First-principles data

compound	space group	case	method	result
NbWCo4	F-43m	-	PBEsol	DOS within ~0.2 eV of E_F 1.684 states/eV per atom; spin polarization near the Fermi level -7.46 %; largest on-site spin moment 0.196 μB
ordered InSb0.5As0.5	No. 8	ordered, space group R3m	PBEsol	volume 31.4 Å³ per atom